DFT results

Within Boltzmann equation in r2SCAN+U, with Ni's mass set to 24.3, NiMg11O12 (space group P4/mmm) (temperature: 300, grain: 20, mass of: Ni, mass: 24.3) (remark: without scattering by spins) is found to have an orientation-averaged phonon thermal conductivity at room temperature from the Boltzmann transport equation using r²SCAN+U and a modified mass for one element of 46.33 W m⁻¹ K⁻¹, a largest eigenvalue of the κl tensor at room temperature (Peierls–Boltzmann equation, r2SCAN+U, mass of one species rescaled) of 48.61 W m⁻¹ K⁻¹, a lattice thermal conductivity along the least conductive direction at room temperature (BTE, r2SCAN+U, atomic mass of one element modified) of 45.19 W m⁻¹ K⁻¹, a ratio of κph in the most conductive direction to that in the least conductive at room temperature with one element assigned a different mass (BTE, r2SCAN with Hubbard U) of 1.08, an average κL without isotope scattering at room temperature (r2SCAN+U BTE, one element's mass changed) of 51.27 W m⁻¹ K⁻¹ and a r²SCAN+U phonon BTE thermal conductivity in the a direction at room temperature with a modified mass for one atomic species of 45.19 W m⁻¹ K⁻¹.

CuBeO2 (space group P42/mmc) (temperature: 300, mass of: Be, mass: 27.0) was studied in Boltzmann equation in r2SCAN+U, with Be's mass set to 27 (remark: without scattering by spins), where its orientation-averaged phonon thermal conductivity at room temperature from the Boltzmann transport equation using r²SCAN+U and a modified mass for one element equals 59.11 W m⁻¹ K⁻¹, its largest eigenvalue of the κl tensor at room temperature (Peierls–Boltzmann equation, r2SCAN+U, mass of one species rescaled) equals 69.01 W m⁻¹ K⁻¹, its lattice thermal conductivity along the least conductive direction at room temperature (BTE, r2SCAN+U, atomic mass of one element modified) equals 39.32 W m⁻¹ K⁻¹, its ratio of κph in the most conductive direction to that in the least conductive at room temperature with one element assigned a different mass (BTE, r2SCAN with Hubbard U) equals 1.76, its average κL without isotope scattering at room temperature (r2SCAN+U BTE, one element's mass changed) equals 61.38 W m⁻¹ K⁻¹ and its r²SCAN+U phonon BTE thermal conductivity in the a direction at room temperature with a modified mass for one atomic species equals 69.01 W m⁻¹ K⁻¹.

PdNiO2 (space group Pmmm) (temperature: 300, mass of: O, mass: 32.0) was studied in Boltzmann equation in r2SCAN+U, with O's mass set to 32 (remark: without scattering by electrons), where its orientation-averaged phonon thermal conductivity at room temperature from the Boltzmann transport equation using r²SCAN+U and a modified mass for one element equals 66.76 W m⁻¹ K⁻¹, its largest eigenvalue of the κl tensor at room temperature (Peierls–Boltzmann equation, r2SCAN+U, mass of one species rescaled) equals 82.35 W m⁻¹ K⁻¹, its lattice thermal conductivity along the least conductive direction at room temperature (BTE, r2SCAN+U, atomic mass of one element modified) equals 57.78 W m⁻¹ K⁻¹, its ratio of κph in the most conductive direction to that in the least conductive at room temperature with one element assigned a different mass (BTE, r2SCAN with Hubbard U) equals 1.43, its average κL without isotope scattering at room temperature (r2SCAN+U BTE, one element's mass changed) equals 71.36 W m⁻¹ K⁻¹ and its r²SCAN+U phonon BTE thermal conductivity in the a direction at room temperature with a modified mass for one atomic species equals 82.35 W m⁻¹ K⁻¹.

Within Boltzmann equation in r2SCAN+U, with Co's mass set to 27, delafossite CoCuO2 (temperature: 300, mass of: Co, mass: 27.0) is found to have an orientation-averaged phonon thermal conductivity at room temperature from the Boltzmann transport equation using r²SCAN+U and a modified mass for one element of 110.98 W m⁻¹ K⁻¹, a largest eigenvalue of the κl tensor at room temperature (Peierls–Boltzmann equation, r2SCAN+U, mass of one species rescaled) of 122.19 W m⁻¹ K⁻¹, a lattice thermal conductivity along the least conductive direction at room temperature (BTE, r2SCAN+U, atomic mass of one element modified) of 88.55 W m⁻¹ K⁻¹, a ratio of κph in the most conductive direction to that in the least conductive at room temperature with one element assigned a different mass (BTE, r2SCAN with Hubbard U) of 1.38, an average κL without isotope scattering at room temperature (r2SCAN+U BTE, one element's mass changed) of 113.37 W m⁻¹ K⁻¹ and a mean fractional linewidth ⟨Γ/ω⟩ at room temperature from the phonon BTE (r2SCAN+U, one element assigned a different mass) of 1.97 %.

tetragonal perovskite VPbO3 (temperature: 300, mass of: Pb, mass: 40.0) was studied in Boltzmann equation in r2SCAN+U, with Pb's mass set to 40 (remark: without scattering by spins), where its orientation-averaged phonon thermal conductivity at room temperature from the Boltzmann transport equation using r²SCAN+U and a modified mass for one element equals 14.00 W m⁻¹ K⁻¹, its largest eigenvalue of the κl tensor at room temperature (Peierls–Boltzmann equation, r2SCAN+U, mass of one species rescaled) equals 16.81 W m⁻¹ K⁻¹, its lattice thermal conductivity along the least conductive direction at room temperature (BTE, r2SCAN+U, atomic mass of one element modified) equals 8.37 W m⁻¹ K⁻¹, its ratio of κph in the most conductive direction to that in the least conductive at room temperature with one element assigned a different mass (BTE, r2SCAN with Hubbard U) equals 2.01, its average κL without isotope scattering at room temperature (r2SCAN+U BTE, one element's mass changed) equals 14.01 W m⁻¹ K⁻¹ and its r²SCAN+U phonon BTE thermal conductivity in the a direction at room temperature with a modified mass for one atomic species equals 16.81 W m⁻¹ K⁻¹.

Within Boltzmann equation in r2SCAN+U, with O's mass set to 63.5, CuO (space group P42/mmc) (temperature: 300, mass of: O, mass: 63.5) (remark: without scattering by spins) is found to have an orientation-averaged phonon thermal conductivity at room temperature from the Boltzmann transport equation using r²SCAN+U and a modified mass for one element of 34.82 W m⁻¹ K⁻¹, a largest eigenvalue of the κl tensor at room temperature (Peierls–Boltzmann equation, r2SCAN+U, mass of one species rescaled) of 41.73 W m⁻¹ K⁻¹, a lattice thermal conductivity along the least conductive direction at room temperature (BTE, r2SCAN+U, atomic mass of one element modified) of 21.01 W m⁻¹ K⁻¹, a ratio of κph in the most conductive direction to that in the least conductive at room temperature with one element assigned a different mass (BTE, r2SCAN with Hubbard U) of 1.99, an average κL without isotope scattering at room temperature (r2SCAN+U BTE, one element's mass changed) of 35.24 W m⁻¹ K⁻¹ and a r²SCAN+U phonon BTE thermal conductivity in the a direction at room temperature with a modified mass for one atomic species of 41.73 W m⁻¹ K⁻¹.

MgNiO2 (space group I41/amd) (temperature: 300, mass of: Mg, mass: 58.7) was studied in Boltzmann equation in r2SCAN+U, with Mg's mass set to 58.7 (remark: without scattering by spins), where its orientation-averaged phonon thermal conductivity at room temperature from the Boltzmann transport equation using r²SCAN+U and a modified mass for one element equals 38.33 W m⁻¹ K⁻¹, its largest eigenvalue of the κl tensor at room temperature (Peierls–Boltzmann equation, r2SCAN+U, mass of one species rescaled) equals 38.71 W m⁻¹ K⁻¹, its lattice thermal conductivity along the least conductive direction at room temperature (BTE, r2SCAN+U, atomic mass of one element modified) equals 37.57 W m⁻¹ K⁻¹, its ratio of κph in the most conductive direction to that in the least conductive at room temperature with one element assigned a different mass (BTE, r2SCAN with Hubbard U) equals 1.03, its average κL without isotope scattering at room temperature (r2SCAN+U BTE, one element's mass changed) equals 39.54 W m⁻¹ K⁻¹ and its r²SCAN+U phonon BTE thermal conductivity in the a direction at room temperature with a modified mass for one atomic species equals 38.71 W m⁻¹ K⁻¹.

Within Boltzmann equation in r2SCAN+U, with Pt's mass set to 48, TiPtO4 (space group Cmmm) (temperature: 300, mass of: Pt, mass: 48.0) is found to have an orientation-averaged phonon thermal conductivity at room temperature from the Boltzmann transport equation using r²SCAN+U and a modified mass for one element of 27.36 W m⁻¹ K⁻¹, a largest eigenvalue of the κl tensor at room temperature (Peierls–Boltzmann equation, r2SCAN+U, mass of one species rescaled) of 43.70 W m⁻¹ K⁻¹, a lattice thermal conductivity along the least conductive direction at room temperature (BTE, r2SCAN+U, atomic mass of one element modified) of 18.57 W m⁻¹ K⁻¹, a ratio of κph in the most conductive direction to that in the least conductive at room temperature with one element assigned a different mass (BTE, r2SCAN with Hubbard U) of 2.35, an average κL without isotope scattering at room temperature (r2SCAN+U BTE, one element's mass changed) of 27.67 W m⁻¹ K⁻¹ and a mean fractional linewidth ⟨Γ/ω⟩ at room temperature from the phonon BTE (r2SCAN+U, one element assigned a different mass) of 1.65 %.

Within Boltzmann equation in r2SCAN+U, with Ta's mass set to 69.7, MoTaO4 (space group I41md) (temperature: 300, mass of: Ta, mass: 69.7) (remark: without scattering by spins) is found to have an orientation-averaged phonon thermal conductivity at room temperature from the Boltzmann transport equation using r²SCAN+U and a modified mass for one element of 19.42 W m⁻¹ K⁻¹, a largest eigenvalue of the κl tensor at room temperature (Peierls–Boltzmann equation, r2SCAN+U, mass of one species rescaled) of 22.98 W m⁻¹ K⁻¹, a lattice thermal conductivity along the least conductive direction at room temperature (BTE, r2SCAN+U, atomic mass of one element modified) of 17.64 W m⁻¹ K⁻¹, a ratio of κph in the most conductive direction to that in the least conductive at room temperature with one element assigned a different mass (BTE, r2SCAN with Hubbard U) of 1.30, an average κL without isotope scattering at room temperature (r2SCAN+U BTE, one element's mass changed) of 19.81 W m⁻¹ K⁻¹ and a r²SCAN+U phonon BTE thermal conductivity in the a direction at room temperature with a modified mass for one atomic species of 17.64 W m⁻¹ K⁻¹.

Within Boltzmann equation in r2SCAN+U, with Cu's mass set to 20, Zn4CuO5 (space group I-4) (temperature: 300, mass of: Cu, mass: 20.0) (remark: without scattering by spins) is found to have an orientation-averaged phonon thermal conductivity at room temperature from the Boltzmann transport equation using r²SCAN+U and a modified mass for one element of 4.82 W m⁻¹ K⁻¹, a largest eigenvalue of the κl tensor at room temperature (Peierls–Boltzmann equation, r2SCAN+U, mass of one species rescaled) of 5.62 W m⁻¹ K⁻¹, a lattice thermal conductivity along the least conductive direction at room temperature (BTE, r2SCAN+U, atomic mass of one element modified) of 4.43 W m⁻¹ K⁻¹, a ratio of κph in the most conductive direction to that in the least conductive at room temperature with one element assigned a different mass (BTE, r2SCAN with Hubbard U) of 1.27, an average κL without isotope scattering at room temperature (r2SCAN+U BTE, one element's mass changed) of 4.90 W m⁻¹ K⁻¹ and a r²SCAN+U phonon BTE thermal conductivity in the a direction at room temperature with a modified mass for one atomic species of 4.43 W m⁻¹ K⁻¹.

Within Boltzmann equation in r2SCAN+U, with Cs's mass set to 39.1, CuCsO (space group Cmcm) (temperature: 300, mass of: Cs, mass: 39.1) is found to have an orientation-averaged phonon thermal conductivity at room temperature from the Boltzmann transport equation using r²SCAN+U and a modified mass for one element of 1.98 W m⁻¹ K⁻¹, a largest eigenvalue of the κl tensor at room temperature (Peierls–Boltzmann equation, r2SCAN+U, mass of one species rescaled) of 3.28 W m⁻¹ K⁻¹, a lattice thermal conductivity along the least conductive direction at room temperature (BTE, r2SCAN+U, atomic mass of one element modified) of 1.19 W m⁻¹ K⁻¹, a ratio of κph in the most conductive direction to that in the least conductive at room temperature with one element assigned a different mass (BTE, r2SCAN with Hubbard U) of 2.76, an average κL without isotope scattering at room temperature (r2SCAN+U BTE, one element's mass changed) of 1.99 W m⁻¹ K⁻¹ and a mean fractional linewidth ⟨Γ/ω⟩ at room temperature from the phonon BTE (r2SCAN+U, one element assigned a different mass) of 4.94 %.

VHfO3 (space group R3c) (temperature: 300, mass of: Hf, mass: 51.0) was studied in Boltzmann equation in r2SCAN+U, with Hf's mass set to 51 (remark: without scattering by spins), where its orientation-averaged phonon thermal conductivity at room temperature from the Boltzmann transport equation using r²SCAN+U and a modified mass for one element equals 22.08 W m⁻¹ K⁻¹, its largest eigenvalue of the κl tensor at room temperature (Peierls–Boltzmann equation, r2SCAN+U, mass of one species rescaled) equals 25.18 W m⁻¹ K⁻¹, its lattice thermal conductivity along the least conductive direction at room temperature (BTE, r2SCAN+U, atomic mass of one element modified) equals 20.53 W m⁻¹ K⁻¹, its ratio of κph in the most conductive direction to that in the least conductive at room temperature with one element assigned a different mass (BTE, r2SCAN with Hubbard U) equals 1.23, its average κL without isotope scattering at room temperature (r2SCAN+U BTE, one element's mass changed) equals 22.12 W m⁻¹ K⁻¹ and its r²SCAN+U phonon BTE thermal conductivity in the a direction at room temperature with a modified mass for one atomic species equals 20.53 W m⁻¹ K⁻¹.